crystal & space group & system & theory & remark & result \\
\hline
α-Al₂O₃ & - & carbon substitutional on aluminum (CAl), +3 charge state, C1 symmetry, close to C3 & RPBE at r²SCAN's lattice & - & average C–O bond length over 3 bonds to the defect C 1.305 Å \\
Hg(C₆H₅N₃)(OH)(H₂O)⁺ (aq) & - & T-shaped, singlet, ligand bound by 1 ring N, protonated at ring N; ligand, in any protonation state: benzotriazole & B3LYP-D4/C-PCM with 12 explicit outer waters & - & mean coordination bond length ⟨Hg–N(ring)⟩ 2.086 Å; mean Hg–O(hydroxo) distance 2.015 Å; average mercury–water bond length 2.745 Å; number of solute–outer water hydrogen bonds with the solute as donor 4; number of H-bonds accepted from outer-shell waters 2 \\
the gas-phase dissociative ionization e⁻ + Zr(MeCp) → Zr⁺ + MeCp + 2 e⁻ & - & - & ωB97M-V//ωB97X-D3(BJ) & not checked against measurements; a ground state's spin is unsure; an atom's spin-orbit lowering may be too small & thermodynamic threshold (T = 0 K) 10.44 eV \\
reaction Al(acac)(CH3)* → Al(acac)* + CH3* on Co(0001) & - & acac: acetylacetonate & r²SCAN+rVV10//rev-vdW-DF2 & this method puts whole depositions too far uphill & reaction energy relative to isolated adsorbed species, without coadsorbate interactions -0.12 eV \\
adlayer of N atoms on Mo/Si-terminated t-MoSi₂(110) & - & surface cell area 1.25 nm² & harmonic free energies on optB88-vdW//rev-vdW-DF2 & not checked against measurements; rough, and ignores reactions; a lower bound, as no denser layer was counted & thermodynamic equilibrium coverage (T = 200 °C, p = 10 Pa N₂) 2.4 per nm²; thermodynamic equilibrium coverage (T = 300 °C, p = 10 Pa N₂) 2.4 per nm²; thermodynamic equilibrium coverage (T = 400 °C, p = 10 Pa N₂) 2.4 per nm² \\
4H-SiC & P63mc & Ir on C's site, 4H polytype, quasi-cubic (k) C site, charge +1, no free-carrier scattering, averaged over directions & r²SCAN + T-matrix and Boltzmann transport & this method missed its lab check on dopants that give free carriers; the defect's scattering is probably a little low & lattice thermal conductivity κL (300 K, 1e17 defects/cm³) 425 W/(m·K); lattice thermal conductivity (LTC) with 1 × 10^18 defects/cm^3 at T = 300 K 403 W/(m·K); κL at 300 K with 1 × 10¹⁹ defects/cm³ 311 W/(m·K); lattice heat conductivity for 1 × 10²⁰ defects per cubic centimetre at 300 K 134 W/(m·K) \\
C & Fd-3m & interstitial N, neutral, 1 unpaired electron, 1e20 defects/cm³ & r²SCAN + T-matrix and Boltzmann transport & this method missed its lab check; leaves out scattering by the defect's spin or reorientation & loss of lattice thermal conductivity (LTC) at 300 K 64 %; defect contribution to the thermal resistivity at 300 K 0.75 m K/kW \\
Si₀.₅Ge₀.₅(100)-(2×1) with its dimer atoms each bearing one H & - & etch step (*Ge)(*GeH)(*Si)SiH + HF(g) → (*Ge)(*GeH)(*Si)SiF + H2(g) (HF replacing H), four-coordinate silicon site, initial bond distances 1.49 Å to hydrogen, 2.36 Å to silicon, 2.40 and 2.45 Å to germanium, 1.22 nm² cell & transition-state theory on ωB97M-V//r²SCAN+rVV10 with a CCSD(T) cluster correction & r2SCAN+rVV10 missed its lab check on barriers; one random arrangement of the alloy & log10 of the rate in s⁻¹ at which a free site reacts over the barrier with the gas at 1 Torr, 25 °C -20.1; log10 of the rate in s⁻¹ at which a free site reacts over the barrier with the gas at 1 Torr, 250 °C -10.1; log10 of the rate in s⁻¹ at which a free site reacts over the barrier with the gas at 1 Torr, 600 °C -4.6; log10 k (k in s⁻¹) at 25 °C, starting from the adsorbed state -13.8; log10 k (k in s⁻¹) at 250 °C, starting from the adsorbed state -2.7 \\
gas-phase dissociation TaCl3(OtBu)⁻ → TaCl3⁻ + OtBu & - & - & ωB97M-V//ωB97X-D3(BJ) & not checked against measurements; spin-contaminated; a ground state's spin is unsure & fragmentation energy at 0 K 4.92 eV \\
binding of HF to [MoOF₄(HF)] in water to give [MoF₆(H₂O)] & - & - & DLPNO-CCSD(T)/CBS//B3LYP-D4 plus ωB97M-V/SMD solvation with no outer waters & not checked against measurements, and ωB97M-V/SMD's mean absolute error on binding constants is 8.1 log units & log K at 25 °C -24.8 \\
Si₄O₅N₂/Si(001) system & - & interface #2 & HSE06 hybrid DFT & one small model of the interface; this method missed its lab check & VBO, Si relative to a-Si₄O₅N₂, Ev(Si) − Ev(a-Si₄O₅N₂) 2.21 eV; conduction band edge offset between Si and amorphous Si₄O₅N₂ (positive when the Si edge is lower) 2.66 eV \\
gas-phase abstraction reaction of NbBr₅ with SiCl₃ to give NbBr₄ and SiBrCl₃ & - & - & ωB97X-D3(BJ) & - & internuclear separation of the reacting Nb–Br bond in the first reactant 2.45 Å; Mayer bond index for the Nb-Br bond that reacts in the first reactant 1.16; Hirshfeld partial charge on the Nb atom of the first reactant 0.61 e \\
HfO2 & Pca21 & vacancy of Hf next to a vacancy of O, charge -1, spin 1/2, on the O site with 3 Hf at a mean 2.10 Å, about C1 symmetry, nucleus: Hf with 7 O at 2.06 to 2.25 Å, 3.79 Å from the atom with the most spin & PBEsol on HSE06 geometries & this charge is never the stable one; the electron may be partly the host's own; the isotropic part lacks core polarization & isotropic component of the ¹⁷⁷Hf hyperfine tensor -7.57 MHz; ¹⁷⁷Hf dipolar HFC A_dip (A∥ = A_iso + 2A_dip) 1.30 MHz \\
W–O bond-breaking reaction of WO₂(OH)-OWO₂OH (WO₃ cluster model) in water with NH₂OH as the O-nucleophile & - & pathway with the entering group first bound to the metal, at 1 M etchant with 3 more explicit waters & LC-ωPBE-D3(BJ)/SMD//B3LYP-D4 & this method missed its lab check; the change with temperature is unreliable; rough, as its top isn't a saddle; B3LYP-D4 and ωB97M-V disagree, so the saddle may be misplaced; the metal has fewer neighbors than in many solids, so may react far more easily than its film; the metal may hold too few waters; ωB97M-V's barriers on metals are below measured ones; forms with a further bridge, which can be much lower, were left out & base-10 logarithm of the per-bond Eyring rate in s⁻¹ at 80 °C and an etchant concentration of 1 mol L⁻¹ 2.8 \\
F interstitial in amorphous In-Zn-O (In:Zn = 1:1) & - & site where it relaxes to a fluoride ion in charge state -1, F coordinated to two In atoms at 2.14 and 2.29 Å, EF at the CBM, relative to ½F₂ & DD-PBE0 & a learned potential made the glass; not checked against measurements; one site in one model & E_form, charge state -1 -3.34 eV \\
gas-phase reaction C6H5NH2 + cyclo[CH2SiH2CH2SiH2] → C6H5NHSiH2CH2SiH2CH3 & - & second reactant: a molecular model of a carbosilane ring of two Si; surface modeled: a low-k organosilicate & transition-state theory with Eckart tunneling on ωB97M-V//ωB97X-D3(BJ) & not checked against measurements & log10 of the per-collision reaction probability at 100 °C in the high-pressure limit -25.0; log10 of the per-collision reaction probability at 200 °C in the high-pressure limit -21.0; log10 of the per-collision reaction probability at 300 °C in the high-pressure limit -18.4; log10 of the per-collision reaction probability at 400 °C in the high-pressure limit -16.6 \\
the gas-phase dissociative ionization e⁻ + GaMe(OH)2 → Ga(OH)2 + CH3⁺ + 2 e⁻ & - & - & PBE0-D3(BJ)//ωB97X-D3(BJ) & not checked against measurements & thermodynamic threshold (T = 0 K) 13.13 eV \\
anatase polymorph of TiO₂ with 1 Ca and 2 Ta incorporated substitutionally at Ti sites for every 16 formula units & - & lowest in energy of the arrangements tried, cell shape and volume relaxed, space group P1, parent anatase cell axes with a ≤ b & r²SCAN+rVV10 & not checked against measurements; the cell is polar, so this may be a frozen ferroelectric's response; includes local shifts around the defects & ionic polarization calculated from formal charges 1.6 μC/cm² \\
gaseous FeOBr & - & name: bromooxoiron & binary-encounter-Bethe (BEB) theory on Hartree-Fock orbitals with an ωB97M-V threshold & not checked against measurements; its ionization threshold is unsure; Hartree-Fock's electronic state may differ from DFT's & electron collisional ionisation rate coefficient in a Maxwellian plasma with kT_e = 2 eV 1.8e-16 m³/s; electron collisional ionisation rate coefficient in a Maxwellian plasma with kT_e = 3 eV 1.6e-15 m³/s; electron collisional ionisation rate coefficient in a Maxwellian plasma with kT_e = 5 eV 1.1e-14 m³/s; electron collisional ionisation rate coefficient in a Maxwellian plasma with kT_e = 10 eV 5.6e-14 m³/s \\
cation-codoped polar orthorhombic ZrO₂ containing Ca (6.25% of cation sites) and W (6.25% of cation sites) & - & fully relaxed Zr₂₈Ca₂W₂O₆₄ supercell, one special quasi-random structure & r²SCAN+rVV10 & - & mean Z* of Ca 2.58 e; mean Z* of Zr 5.40 e; mean Z* of W 6.73 e; mean Z* of O -2.65 e \\
free-standing 2H-WSe₂ monolayer with Ga at the Se site & - & - & r²SCAN+rVV10 & not checked against measurements & ΔHf for q = 0 with solid Ga and solid Se as reservoirs 3.59 eV \\
dissociation of adsorbed TiCl into adsorbed Ti and Cl on the Al-terminated γ-TiAl(110) surface & - & - & r²SCAN+rVV10//rev-vdW-DF2 & the same calculation in rev-vdW-DF2 missed its lab check; the energy of spin polarization is rev-vdW-DF2's; the slab's lower magnetic state isn't used & activation barrier relative to the adsorbed reactant 1.10 eV \\
H atom transfer from adsorbed CH₃CH₂CH₂C to the Al-terminated θ-CuAl₂(001) surface, leaving CH₃CH₂CHC* & - & - & RPBE//rev-vdW-DF2 & the surface itself rearranges & activation barrier relative to the adsorbed reactant 1.25 eV \\
reaction NH* + O* → OH* + N* on Ru(101̄5) & - & - & r²SCAN+rVV10//rev-vdW-DF2 & not checked against measurements & reaction energy relative to isolated adsorbed species, without coadsorbate interactions 0.09 eV \\